Computed values

r²SCAN molecular dynamics run on chlorinated monoclinic HfO2(-111) with 2.3 terminal and 6.9 bridging Cl per nm², recoil ejection of Cl from the surface, kick 50° from the outward normal at a random open azimuth to the Cl atom, which has 1 Cl-Hf bond to the surface and is outermost, 1.31 nm² cell at 0 K, one trajectory after a recoil of 9.236 eV finished: pull-back force on Cl at 11.64 fs = 1.73 eV/Å, pull-back force on Cl at 25.7 fs = 1.13 eV/Å, pull-back force on Cl at 39.38 fs = 0.83 eV/Å, pull-back force on Cl at 55.43 fs = 0.70 eV/Å, pull-back force on Cl at 73.83 fs = 0.52 eV/Å, pull-back force on Cl at 94.5 fs = 0.26 eV/Å
r²SCAN molecular dynamics run on initially clean asymmetric-dimer Ge(100)-p(2×2) with HCl added to a coverage of 0.8 × 10¹⁴ cm⁻², recoil ejection of Cl from the surface, kick along the outward normal to the Cl atom, which has 1 Cl-Ge bond to the surface and is outermost, 1.28 nm² cell at 0 K, one trajectory after a recoil of 4.011 eV finished: pull-back force on Cl at 13.13 fs = 2.10 eV/Å, pull-back force on Cl at 24.12 fs = 1.84 eV/Å, pull-back force on Cl at 41.72 fs = 1.31 eV/Å, pull-back force on Cl at 61.52 fs = 0.68 eV/Å, pull-back force on Cl at 83.52 fs = 0.33 eV/Å